MgFeAg2 (space group P4/nmm)
functional: r2SCAN
mean atomic volume: 16 Å³ per atom

FeTiSnO6 (space group P-1)
functional: r²SCAN+U+rVV10
volumetric mass density: 5.08 g/cm3
energy relative to competing phases: 70 meV per atom

orthorhombic copper manganese chromium oxide CuMnCrO₄ (space group #74)
functional: r²SCAN+rVV10
K_0: 187 GPa

tetragonal ordered RhAs₀.₈P₀.₂ (space group #123)
functional: r²SCAN+rVV10
magnetic moment: 0.0 Bohr magnetons per atom

cubic VRhBi intermetallic (space group #216)
functional: r²SCAN+rVV10
G: 33 GPa
E: 92 GPa

triclinic VMoCoAgZnSi (space group #2)
functional: r2SCAN
heat of formation: -0.2 eV/atom

Ca2Ag2SiO5 (space group Ama2)
functional: r2SCAN
volumetric mass density: 4.38 g/cm3
energy relative to competing phases: 34 meV per atom
E_coh per atom: 5.22 eV/atom

Cr6TcOs (space group Pm-3)
functional: r2SCAN
largest atom-resolved magnetic moment: 1.20 μ_B
saturation magnetization: 0.00 T
modulus of the electron spin polarization P(E_F): 0.00 %
E(lowest non-FM order) − E(FM): -27 meV per magnetic atom